r2SCAN meta-GGA gives Fe3Co (P-1) a 44 component of the elastic stiffness tensor in Voigt notation of 97.2 GPa, a 55 component of the elastic stiffness tensor in Voigt notation of 99.6 GPa, a 66 component of the elastic stiffness tensor in Voigt notation of 117 GPa, a 14 component of the elastic stiffness tensor in Voigt notation of 7.7 GPa, a 15 component of the elastic stiffness tensor in Voigt notation of 25.1 GPa and a 16 component of the elastic stiffness tensor in Voigt notation of -3.1 GPa.
r²SCAN+rVV10 gives cesium tetrathiotungstate (Pnma) a 11 component of the elastic stiffness tensor in Voigt notation of 30.0 GPa, a 12 component of the elastic stiffness tensor in Voigt notation of 9.8 GPa, a 13 component of the elastic stiffness tensor in Voigt notation of 10.5 GPa, a 22 component of the elastic stiffness tensor in Voigt notation of 35.4 GPa, a 23 component of the elastic stiffness tensor in Voigt notation of 9.7 GPa and a 33 component of the elastic stiffness tensor in Voigt notation of 29.2 GPa.
r²SCAN+U predicts that Cu3Ni4ZrO12 (Im-3) has a 11 component of the elastic stiffness tensor in Voigt notation of 340 GPa, a 12 component of the elastic stiffness tensor in Voigt notation of 164 GPa and a 44 component of the elastic stiffness tensor in Voigt notation of 84.8 GPa.
r²SCAN+rVV10 predicts that Ca5As8 (C2/m) has a 11 component of the elastic stiffness tensor in Voigt notation of 96.3 GPa, a 12 component of the elastic stiffness tensor in Voigt notation of 25.3 GPa, a 13 component of the elastic stiffness tensor in Voigt notation of 29.7 GPa, a 22 component of the elastic stiffness tensor in Voigt notation of 99.5 GPa, a 23 component of the elastic stiffness tensor in Voigt notation of 28.6 GPa and a 33 component of the elastic stiffness tensor in Voigt notation of 90.8 GPa.